When CrPtPdNi in P2/m, No. 10 is calculated with DFT (r2SCAN) (remark: not the ground state), the mean distance from the Cr site to its 12 nearest neighbours is 2.702 Å.